DFT results

palladium ditelluride (space group P3̄m1), under biaxial strain of +2.4% in the (0001) plane
functional: PBEsol
strain perpendicular to the (0001) plane: -2.849 %

HfZr₄O₁₀ (space group R3̄m)
functional: PBEsol
atomic volume: 10.8 Å^3/atom

Ag₃Na₂Cl₅ (space group C2/m), under biaxial strain of -2% in the (100) plane
functional: PBEsol
atomic volume: 20.5 Å^3/atom

vacancy-ordered double perovskite cesium hexachlorostannate
functional: optB88-vdW
electron band mass: 0.57 m₀

SnSrN₂ (space group P4/nmm)
functional: MACE-MPA-0 (machine-learned potential)
remark: doubtful: the cell is unstable against strain in DFT
elastic tensor component C11: 105.9 GPa
elastic tensor component C12: 114.8 GPa
elastic tensor component C13: 50.54 GPa
elastic tensor component C33: 130.1 GPa
elastic tensor component C44: 30.25 GPa

NbHfCSi (space group R3m)
functional: PET-OMat-S (machine-learned potential)
formation energy from the elements: -0.58 eV per atom

Zr3Ta3Mo2Si4 (space group Amm2)
functional: MACE-MPA-0 (machine-learned potential)
atomic volume: 16.7 Å^3/atom

Fe3CoB4 (space group Imm2), +1% uniaxial strain along [100]
functional: PBEsol
electronic DOS in a window of about ±0.2 eV centered on the Fermi energy: 0.586 states/eV per atom
spin polarization near EF: -55.79 %
largest atomic spin magnetic moment: 1.612 μB

Ti₃SnS₈ (space group P4̄), at the lattice parameters of SnTi₃Se₈
functional: r²SCANh
calculated direct band gap: 2.456 eV

In₂TlP₃ (space group I4̄m2)
functional: PET-OMat-S (machine-learned potential)
elastic tensor component C44: 37.98 GPa
Poisson's ratio (Voigt–Reuss–Hill average): 0.280
speed of sound (longitudinal, polycrystalline): 4.106 km s⁻¹
vt (polycrystal): 2.269 km s⁻¹
Debye characteristic temperature from elastic data: 250.5 K

Mg2Zn5O7 (space group R3m), +1% biaxial strain in the (10-10) plane
functional: PBEsol
atomic volume: 12.0 Å^3/atom

BiSbSe₃ (space group Cm)
functional: r²SCAN+D3(BJ)
remark: doubtful: it includes the strain energy of another functional's geometry
formation energy from the elements: -0.30 eV per atom

tetragonal rutile tin dioxide, at 5 GPa
functional: PBE
bulk modulus: 198 GPa
experiment: SnO2 (P42/mnm) at ambient pressure: bulk modulus = 203 GPa (polycrystal, 293 K, adiabatic)

TaZrHfN₃ (space group P3m1), at 20 GPa
functional: PET-MAD-S 1.6 (machine-learned potential)
atomic volume: 10.7 Å^3/atom

Bi2O3 (space group P-3m1), at 3 GPa
functional: HSE06@PBE
calculated E_gap: 2.05 eV
experiment: Bi2O3 (α) at ambient pressure: band gap = 2.85 eV (indirect)

InB₂N₃ (space group P3m1)
functional: rev-vdW-DF2
atomic volume: 10.8 Å^3/atom